When Li2PdBr6 in R-3 is calculated with rev-vdW-DF2, the hole effective mass (harmonic mean over directions) is 0.944 m_0, the Voigt–Reuss–Hill shear modulus is 9.69 GPa, the Young's modulus E in the Hill approximation is 24.61 GPa, the c11 is 42.41 GPa and the c12 is 11.18 GPa.
We ran PBEsol+DMFT on TaMn2B4 in Immm and found that its calculated electronic band gap is 0.0 eV.
We ran rev-vdW-DF2 on ZrTiSnS6 in R3 and found that its average volume per atom is 22 Å^3/atom.
We ran rev-vdW-DF2 on CO2-III in Cmce (at 4 GPa) and found that its calculated smallest direct gap is 7.120 eV.
When ScGeTaO6 in P42nm is calculated with r²SCAN, the hole effective mass (harmonic mean over directions) is 1.909 m_0, the Voigt–Reuss–Hill shear modulus is 114.3 GPa, the Young's modulus E in the Hill approximation is 293.2 GPa, the c11 is 295.3 GPa and the c12 is 189.2 GPa.
When ScNi2Pt2Au in Imm2 is calculated with GGA-PBEsol, the average volume per atom is 15 Å^3/atom.
We ran EAM (force field) on Pt7Ag in Fm-3m (remark: without LO-TO splitting) and found that its maximum zone-center phonon frequency (no LO-TO splitting) is 197 1/cm.
We ran r²SCAN+D3(BJ)-ATM on C10H8N2S2 in P21/c (at 4 GPa) (remark: doubtful) and found that its electron band mass is 1.07 m_0.